Computed values

- bixbyite Y2O3, tin-for-yttrium substitution, charge -1, on the Y site with 6 O at 2.28 Å, atom: Y with 6 O at 2.17 to 2.39 Å, 3.6 Å from the defect: r2SCAN ΔSCF (remark: such values missed their lab check, which had only other elements) Y 3d core-level shift relative to the same site in the perfect crystal -0.47 eV, ΔEB(Y 3d) relative to the perfect-crystal Y site average -0.50 eV, initial-state component of the yttrium 3d XPS chemical shift, referenced to the same crystallographic site in the defect-free host -0.42 eV, final-state contribution to the Y 3d core-level shift relative to the same site in the perfect crystal -0.05 eV